At the r²SCAN level, trigonal Zr2H (space group P-3m1, trigonal) shows a rigidity modulus of 27 GPa and a Young's modulus of 74 GPa.